1. amorphous InGaZnO4 (cooled at 270 K/ps), In atom (bonded to 5 O; 3.46 Å from the defect) at an O vacancy holding one H (charge +1; as H on metal; the missing O was bonded to 2 In and 2 Zn; nearest metals Zn at 1.7 Å, Zn at 2.0 Å, In at 2.1 Å, In at 3.0 Å and In at 3.5 Å): HSE06 on r2SCAN geometries (remark: such values missed their lab check, which had only other elements; a learned potential made the glass) C_Q (e²qQ/h) of ¹¹⁵In -236 MHz
2. amorphous In2O3, In atom (bonded to 5 O and 1 H; to 5 O without the defect; 2.00 Å from the defect) at interstitial H (charge -1; as H on metal; nearest metals In at 1.7 Å, In at 2.0 Å, In at 3.0 Å, In at 3.1 Å and In at 3.1 Å): DFT (r2SCAN) (remark: such values missed their lab check, which had only other elements; a learned potential made the glass; usually not the lowest form at this charge; includes a lasting rearrangement of the glass) C_Q (e²qQ/h) of ¹¹⁵In 191 MHz, asymmetry parameter of the nuclear quadrupole interaction 0.38
3. non-crystalline In–Ga–Zn oxide with [In]:[Ga]:[Zn] = 1:1:4, In atom (bonded to 6 O; 3.33 Å from the defect) at an O vacancy holding one H (charge -1; as H on metal; the missing O was bonded to 1 In, 1 Ga and 1 Zn; nearest metals Ga at 2.0 Å, In at 2.1 Å, Zn at 2.4 Å, In at 3.2 Å and Zn at 3.5 Å): DFT (r2SCAN) (remark: such values missed their lab check, which had only other elements; a learned potential made the glass; it may ionize in a larger cell; metals trap two of the electrons, and in HSE06 such forms are almost never as stable as charge +1) C_Q (e²qQ/h) of ¹¹⁵In -238 MHz, asymmetry parameter of the nuclear quadrupole interaction 0.33
4. amorphous In-Ga-Zn oxide (In:Ga:Zn = 2:1:1), In atom (neighbours O at 2.05, 2.07, 2.11 and 2.31 Å; H at 1.88 Å; nearest metal Ga at 3.12 Å; 1.88 Å from the defect) at an O vacancy holding one H (charge +1; as H on metal; the missing O was bonded to 4 In; nearest metals In at 2.0 Å, In at 2.3 Å, In at 2.5 Å, In at 2.7 Å and In at 3.6 Å): DFT (r2SCAN) (remark: such values missed their lab check, which had only other elements; a learned potential made the glass) C_Q (e²qQ/h) of ¹¹⁵In -136 MHz, asymmetry parameter of the nuclear quadrupole interaction 0.71